Calculated properties

* (11-20) Ni6 Pd1 surface (R-3m, No. 166), d_slab = 5.0 Å: MACE-MPA-0 (machine-learned potential) γ_surf 2.18 J m⁻²
* Cs2CeCl6 (cesium hexachlorocerate(IV)) (P-3m1, No. 164), (0001) slab, d_slab = 12.0 Å: HSE γ_surf 0.04 J m⁻²
* (11-20) Ag1 Cu2 Sr1 surface (R3m, No. 160), d_slab = 8.6 Å: DFT-LDA (remark: doubtful: it includes the strain energy of another functional's geometry) γ_surf 1.26 J m⁻²
* Co2Ge3O8 (C2/m), (100) surface, 4.8 Å film: PET-OMat-S (machine-learned potential) γ_surf 0.49 J m⁻²
* Pd2GeSi (P4mm), (110) surface, 4.8 Å film: r2SCAN+rVV10 (remark: doubtful: it includes the strain energy of another functional's geometry) γ_surf 0.96 J m⁻²
* (010) Br1 Ca1 I2 K1 surface (P2_1/m, No. 11), d_slab = 9.2 Å: HISS+SOC (remark: doubtful: it includes the strain energy of another functional's geometry) γ_surf 0.18 J m⁻²
* (11-20) Ca1 La2 P1 surface (R-3m, No. 166), d_slab = 4.0 Å: vdW-DF-C09 (remark: doubtful: it includes the strain energy of another functional's geometry) γ_surf 1.08 J m⁻²
* (11-20) Ba1 Ga1 surface (P6_3/mmc, No. 194), d_slab = 14.0 Å: HSE (remark: doubtful: it includes the strain energy of another functional's geometry) γ_surf 0.55 J m⁻²
* (110) Cu1 Ti2 W1 surface (P4/mmm, No. 123), d_slab = 8.9 Å: PET-OMAD-S (machine-learned potential) γ_surf 2.19 J m⁻²
* (110) Pt1 Ta1 surface (P4/mmm, No. 123), d_slab = 5.9 Å: HSE (remark: doubtful: it includes the strain energy of another functional's geometry) γ_surf 2.77 J m⁻²
* (110) Al1 Ni2 Ta1 surface (Fm-3m, No. 225), d_slab = 12.6 Å: HSEsol+SOC (remark: doubtful: it includes the strain energy of another functional's geometry) γ_surf 2.39 J m⁻²
* Ti3In (I4/mmm), (100) surface, 6.0 Å film: DFT-LDA (remark: doubtful: it includes the strain energy of another functional's geometry) γ_surf 2.04 J m⁻²
* (100) Au1 Cu1 Zn2 surface (Pmmn, No. 59), d_slab = 11.0 Å: r²SCAN γ_surf 1.00 J m⁻²
* (10-11) Hf3 N4 Sc2 surface (P-3m1, No. 164), d_slab = 5.4 Å: GGA-PBEsol γ_surf 2.40 J m⁻²
* WAg (Cmme), (100) surface, 7.9 Å film: HSE (remark: doubtful: it includes the strain energy of another functional's geometry) γ_surf 1.80 J m⁻²
* (101) Hf5 Mo1 Ru4 surface (P4/mmm, No. 123), d_slab = 6.3 Å: r2SCAN+SOC (remark: doubtful: it includes the strain energy of another functional's geometry) γ_surf 2.90 J m⁻²
* Hf2ZrC2N (P-3m1), (11-20) surface, 6.5 Å film: GGA-PBEsol γ_surf 3.47 J m⁻²
* (100) Ca1 I4 Tl2 surface (C2/m, No. 12), d_slab = 19.6 Å: HSE (remark: doubtful: it includes the strain energy of another functional's geometry) γ_surf 0.04 J m⁻²
* Nb2RuCo3 (P63/mmc), (10-10) surface, 8.2 Å film: HSE (remark: doubtful: it includes the strain energy of another functional's geometry) γ_surf 2.23 J m⁻²
* La2CoPtGe4 (Amm2), (110) surface, 4.6 Å film: GGA-PBEsol γ_surf 1.33 J m⁻²
* (110) B1 Ga1 Mn1 surface (Cmmm, No. 65), d_slab = 5.5 Å: CHGNet 0.3.0 (machine-learned potential) γ_surf 1.27 J m⁻²
* (10-10) Ca1 Cu2 Ge1 surface (P6_3/mmc, No. 194), d_slab = 3.6 Å: DFT-LDA (remark: doubtful: it includes the strain energy of another functional's geometry) γ_surf 1.45 J m⁻²
* (100) ordered Cd0.6Zn0.4S0.4Te0.6 surface (Imm2, No. 44), d_slab = 6.4 Å: GGA-PBEsol γ_surf 0.35 J m⁻²
* (110) Ge2 Ir1 surface (Fm-3m, No. 225), d_slab = 16.7 Å: DFT-LDA (remark: doubtful: it includes the strain energy of another functional's geometry) γ_surf 1.32 J m⁻²
* BaAuSn3 (I4mm), (100) surface, 7.5 Å film: HSE12+SOC (remark: doubtful: it includes the strain energy of another functional's geometry) γ_surf 0.53 J m⁻²
* (010) Ir5 Ta1 surface (Cmmm, No. 65), d_slab = 11.6 Å: WC (remark: doubtful: it includes the strain energy of another functional's geometry) γ_surf 2.96 J m⁻²
* (101) Co3 Fe2 Mn2 surface (I4/mmm, No. 139), d_slab = 8.2 Å: r²SCAN γ_surf 2.06 J m⁻²
* (010) Se3 Y1 Zr1 surface (P2_1/m, No. 11), d_slab = 5.7 Å: DFT-LDA (remark: doubtful: it includes the strain energy of another functional's geometry) γ_surf 0.97 J m⁻²
* (10-10) Cu4 La1 Sc1 surface (P6/mmm, No. 191), d_slab = 11.0 Å: rev-vdW-DF2 (remark: doubtful: it includes the strain energy of another functional's geometry) γ_surf 1.45 J m⁻²
* (001) Co2 Cr1 Ir1 surface (Cmcm, No. 63), d_slab = 8.0 Å: GGA-PBEsol (remark: doubtful) γ_surf 2.89 J m⁻²
* RhPt4 (R-3m), (10-11) surface, 4.8 Å film: r²SCAN γ_surf 1.99 J m⁻²
* (11-20) ordered ScP0.5As0.5 surface (P6_3/mmc, No. 194), d_slab = 5.6 Å: MACE-MPA-0 (machine-learned potential) γ_surf 1.33 J m⁻²